Computed values

1. monoclinic ZrO2, substitutional fluorine on the oxygen site (F(O)), charge 0, spin 1/2, on the O site with 3 Zr at a mean 2.09 Å, about C1 symmetry, nucleus: Zr with 7 O at 2.07 to 2.29 Å, 3.32 Å from the atom with the most spin: DD-PBE0 on HSE06 geometries (remark: not checked against measurements) ⁹¹Zr nuclear quadrupole coupling constant (NQCC) -21.8 MHz